First-principles data

## Bi₂ScSbSe₂Te₄ in No. 6
HSE06 results
theoretical direct band gap: 1.135 eV